Simulation summary

Se5Te3W4 (space group P3m1, #156), substitutional P on the Se site (P_Se) (site 3 of 5), 20% P by rev-vdW-DF2 → theoretical ε(lowest unoccupied) − ε(highest occupied) 0.000 eV
Sc2CoSiGe (space group C2/m), (010) surface, 5.9 Å film by LDA (remark: doubtful: it includes the strain energy of another functional's geometry) → surface formation energy 2.23 J m⁻²
Ca4Eu2Pb5Sn3 (space group C2, #5) by HSE → magnetic moment 1.01 Bohr magnetons per atom
BeCd4Te5 (space group Imm2, #44), neutral Te vacancy (V_Te) (next to 2 Be and 2 Cd), 30-atom cell by DD-RSH-CAM → theoretical largest gap near E_F 2.181 eV, theoretical ε(lowest unoccupied) − ε(highest occupied) 2.181 eV
S4Se4Sn2TiZr (space group P-1, #2) by PET-OMAD-S (machine-learned potential) (remark: doubtful: it includes the strain energy of another functional's geometry) → enthalpy of mixing ΔH_mix from the C2/m end members SnZrS2Se2 and SnTiS2Se2 4.504 meV/atom
MgPdZnZr (space group F-43m, #216) by PET-OMat-S (machine-learned potential) → volume per atom 17.6 Å3/atom
AlMo(100) surface (space group P4/nmm, #129), 6.4 Å film by HSEsol → theoretical band-gap energy 0.00 eV
AlNiSc2(110) surface (space group P4/mmm, #123), 9.1 Å film by HSE → near-Fermi-level density of states (DOS, window half-width ≈ 0.2 eV) 0.632 states/eV per atom